Simulation summary

AuCu$_{14}$Zn (Amm2), neutral interstitial N, 48-atom cell, from the pure elements / r2SCAN / energy of formation: 1.58 eV
Nb3CN2 (Cmc21), neutral N-on-C antisite, 24-atom cell, from the pure elements / r2SCAN / energy of formation: -1.40 eV
CaPtAl (Pbcm), neutral Pt antisite on the Ca site, 24-atom cell, from the pure elements / PBEsol / energy of formation: 1.18 eV
AuCuNi3Sn2 (P1), neutral Cu vacancy, 35-atom cell, from the pure elements / r2SCAN / energy of formation: 0.81 eV
Rh$_{5}$Sn (Cmmm), neutral Rh vacancy (site 3 of 3), 36-atom cell, Rh-rich / BEEF-vdW (remark: doubtful: it includes the strain energy of another functional's geometry) / energy of formation: 1.35 eV
NbNi2 (I4/mmm), neutral Nb vacancy, 27-atom cell, Ni-rich / MACE-MPA-0 (machine-learned potential) / energy of formation: 2.43 eV
Ca$_{3}$Pt$_{2}$Rh$_{2}$Ge$_{4}$ (Immm), neutral Pt vacancy, 33-atom cell, from the pure elements / WC (remark: doubtful: it includes the strain energy of another functional's geometry) / energy of formation: 1.77 eV
Hf$_{5}$Mo$_{5}$Ge$_{6}$ (P321), neutral Mo vacancy (13-fold site), 32-atom cell, from the pure elements / LDA (remark: doubtful: it includes the strain energy of another functional's geometry) / energy of formation: 1.34 eV
Rb2KCoH6 (Fm-3m), neutral H vacancy, 40-atom cell, from the pure elements / PBEsol / energy of formation: 1.33 eV
ordered In$_{0.5}$Al$_{0.5}$P (Pmm2), neutral interstitial O, 24-atom cell, from the pure elements / MACE-MPA-0 (machine-learned potential) / energy of formation: -2.26 eV
Mg$_{2}$VRh$_{5}$B$_{2}$ (P4/mbm), neutral Mg vacancy, 40-atom cell, from the pure elements / HSE06 (remark: doubtful: it includes the strain energy of another functional's geometry) / energy of formation: 3.17 eV
germanium (P4$_{2}$/mnm), neutral Ge vacancy (site 1 of 2), 48-atom cell, from the pure elements / PBEsol (remark: doubtful) / energy of formation: 3.12 eV
La2TaNbO8 (C2), neutral O vacancy (site 2 of 4), 24-atom cell, from the pure elements / HSE06 / energy of formation: 5.91 eV
copper(I) telluride (Cmcm), neutral Cu vacancy (10-fold site), 36-atom cell, Te-rich / rVV10 / energy of formation: 0.33 eV
Ag3In5 (Pmm2), neutral In vacancy (site 4 of 5), 32-atom cell, In-rich / BEEF-vdW (remark: doubtful: it includes the strain energy of another functional's geometry) / energy of formation: -0.34 eV
LuPd$_{2}$Si$_{2}$ (I4/mmm), neutral Pd self-interstitial, 25-atom cell, from the pure elements / PBEsol / energy of formation: 1.41 eV
Ga6NP5 (C222), neutral Ga vacancy (next to 1 N), 24-atom cell, from the pure elements / r2SCAN+D4 / energy of formation: 4.38 eV
Mn$_{6}$CoPt (P4/mmm), neutral Pt antisite on the Co site, 32-atom cell, from the pure elements / r2SCAN (remark: doubtful: it includes the strain energy of another functional's geometry) / energy of formation: -6.07 eV
BaCuAs (P2$_{1}$3), neutral Cu vacancy, 24-atom cell, from the pure elements / WC (remark: doubtful: it includes the strain energy of another functional's geometry) / energy of formation: 0.62 eV
Nb$_{2}$Cr$_{3}$Al (R-3m), neutral Al antisite on the Nb site, 24-atom cell, from the pure elements / r2SCAN / energy of formation: 0.83 eV
titanium ditelluride (R-3m), neutral Ti vacancy, 36-atom cell, Ti-rich / rVV10 (remark: doubtful: it relaxed to a cell whose proportions differ from the given one's by over 8%) / energy of formation: 3.18 eV
Lu$_{5}$Ga$_{3}$O (Fmmm), neutral Lu vacancy (4-fold site), 36-atom cell, from the pure elements / PBEsol / energy of formation: 2.44 eV
La$_{2}$PdSi$_{3}$ (Fmmm), neutral Si antisite on the Pd site, 24-atom cell, from the pure elements / r2SCAN / energy of formation: 1.38 eV
InPO4 (I41/amd), neutral In vacancy, 36-atom cell, from the pure elements / HSE06 (remark: doubtful: it includes the strain energy of another functional's geometry) / energy of formation: 10.48 eV